With rev-vdW-DF2, we obtain for monoclinic VTlBr₆ [No. 12] a cell volume per atom of 32.1 Å³/atom. With MACE-MPA-0 (machine-learned potential), we obtain for AlHf4N4 [I4/m] (at 8 GPa) a cell volume per atom of 11.9 Å³/atom.